crystal; case; method; remark; result
near-interface O vacancy complexed with 2 F atoms at a-HfO2/monolayer WS2; distance from interface 1 into the amorphous HfO2: 1.1 Å; r2SCAN+rVV10; "one site in one model; the defect moves or rebonds away from this site; a lower structure may be missing; not checked against measurements"; "passivation reaction energy (negative if exothermic) exchanging atoms with F2 molecules (Fermi level at mid-gap of monolayer WS2) -7.63 eV; passivation reaction energy (negative if exothermic) from 2 HF, releasing H2 (Fermi level at mid-gap of monolayer WS2) -2.00 eV"
interfacial N dangling bond backed by three Ga, with F added, in Si3N4 on the polar faces of GaN; d = 1.1 Å into GaN, interface 2: N-polar GaN(000-1)/Si3N4; HSE06; "one site in one model; the site was built around H, so may be tight; a lower structure may be missing; the passivant doesn't stay bonded at the defect; the defect moves or rebonds away from this site; its depth differs with its charge; not checked against measurements"; "passivation reaction energy (negative if exothermic) exchanging atoms with F2 molecules (Fermi level at mid-gap of GaN) -2.29 eV; passivation reaction energy (negative if exothermic) from HF, releasing 1/2 H2 (Fermi level at mid-gap of GaN) 0.61 eV"
•N≡Ga3 dangling bond with an added F, near the interface of Al2O3 on GaN(0001); d = 1.2 Å into GaN, interface 2: N-polar GaN(000-1)/Al2O3; HISS; "one site in one model; the site was built around H, so may be tight; a lower structure may be missing; the passivant doesn't stay bonded at the defect; the defect moves or rebonds away from this site; its depth differs with its charge; not checked against measurements"; "passivation reaction energy (negative if exothermic) exchanging atoms with F2 molecules (Fermi level at mid-gap of GaN) -2.58 eV; passivation reaction energy (negative if exothermic) from HF, releasing 1/2 H2 (Fermi level at mid-gap of GaN) 0.46 eV"
an O vacancy with added F near the interface of amorphous HfO2 on amorphous Al2O3; 0.9 Å into the amorphous HfO2 from interface 1; HSE06; "one site in one model; the defect moves or rebonds away from this site; a lower structure may be missing; not checked against measurements"; "passivation reaction energy (negative if exothermic) exchanging atoms with F2 molecules (Fermi level at mid-gap of amorphous HfO2) -4.18 eV; passivation reaction energy (negative if exothermic) from HF, releasing 1/2 H2 (Fermi level at mid-gap of amorphous HfO2) -1.28 eV"
an O vacancy with added 2 F near the interface of amorphous HfO2 on amorphous SiO2; 5.5 Å into the amorphous HfO2 from interface 1; HISS; "one site in one model; a lower structure may be missing; not checked against measurements"; "passivation reaction energy (negative if exothermic) exchanging atoms with F2 molecules (Fermi level at mid-gap of amorphous HfO2) -8.35 eV; passivation reaction energy (negative if exothermic) from 2 HF, releasing H2 (Fermi level at mid-gap of amorphous HfO2) -2.26 eV"
O vacancy with added F near the interface of amorphous Al2O3 on β-Ga2O3(-201); 3.3 Å deep, β-Ga2O3 side of interface 1; r2SCAN; "one site in one model; not checked against measurements"; "passivation reaction energy (negative if exothermic) exchanging atoms with F2 molecules (Fermi level at mid-gap of β-Ga2O3) -4.91 eV; passivation reaction energy (negative if exothermic) from HF, releasing 1/2 H2 (Fermi level at mid-gap of β-Ga2O3) -2.09 eV"
O vacancy with added 2 F near the interface of SiO2 on the polar faces of 4H-SiC; 0.7 Å into a-SiO2 from interface 2, SiO2/4H-SiC(000-1) (C face); HSE06; "one site in one model; not checked against measurements"; "passivation reaction energy (negative if exothermic) exchanging atoms with F2 molecules (Fermi level at mid-gap of 4H-SiC) -6.90 eV; passivation reaction energy (negative if exothermic) from 2 HF, releasing H2 (Fermi level at mid-gap of 4H-SiC) -1.09 eV"
oxygen vacancy with an added fluorine atom near the interface of SiO2 deposited on the polar faces of GaN; amorphous SiO2 on GaN(0001) (Ga face), interface no. 1, 1.2 Å from the interface into the SiO2; r2SCAN; "one site in one model; not checked against measurements"; "passivation reaction energy (negative if exothermic) exchanging atoms with F2 molecules (Fermi level at mid-gap of GaN) -5.08 eV; passivation reaction energy (negative if exothermic) from HF, releasing 1/2 H2 (Fermi level at mid-gap of GaN) -2.27 eV"
F-decorated O vacancy near the Al2O3 interface on the As-terminated GaAs(001) surface; 1.8 Å into amorphous Al2O3 from interface 1, the upper As-terminated GaAs(001) face against Al2O3; r2SCAN; "one site in one model; includes a wider rearrangement of the stack; its depth differs with its charge; not checked against measurements"; "passivation reaction energy (negative if exothermic) exchanging atoms with F2 molecules (Fermi level at mid-gap of GaAs) -4.83 eV; passivation reaction energy (negative if exothermic) from HF, releasing 1/2 H2 (Fermi level at mid-gap of GaAs) -2.01 eV"
interfacial N dangling bond backed by two Ga and one Al, with F added, in Si3N4 on the polar faces of Al0.25Ga0.75N; d = 1.1 Å into Al0.25Ga0.75N, interface 2: N-polar Al0.25Ga0.75N(000-1)/Si3N4; HSE06; "one site in one model; the site was built around H, so may be tight; a lower structure may be missing; not checked against measurements"; "passivation reaction energy (negative if exothermic) exchanging atoms with F2 molecules (Fermi level at mid-gap of Al0.25Ga0.75N) -1.36 eV; passivation reaction energy (negative if exothermic) from HF, releasing 1/2 H2 (Fermi level at mid-gap of Al0.25Ga0.75N) 1.54 eV"
tin on the indium site with added fluorine near the interface of a-HfO2 on a-In2O3; distance from interface 1 into the amorphous In2O3: 3.0 Å; HSE06; "one site in one model; includes a wider rearrangement of the stack; not checked against measurements"; "passivation reaction energy (negative if exothermic) exchanging atoms with F2 molecules (Fermi level at mid-gap of amorphous In2O3) -1.37 eV; passivation reaction energy (negative if exothermic) from HF, releasing 1/2 H2 (Fermi level at mid-gap of amorphous In2O3) 1.53 eV"
Si_2Ge≡Ge• dangling bond with added F, near the SiO2/relaxed Si0.5Ge0.5(001) interface; 0.6 Å from interface 2 on the Si0.5Ge0.5 side; r2SCAN; "one site in one model; the site was built around H, so may be tight; a lower structure may be missing; not checked against measurements"; "passivation reaction energy (negative if exothermic) exchanging atoms with F2 molecules (Fermi level at mid-gap of Si0.5Ge0.5) -3.85 eV; passivation reaction energy (negative if exothermic) from HF, releasing 1/2 H2 (Fermi level at mid-gap of Si0.5Ge0.5) -1.03 eV"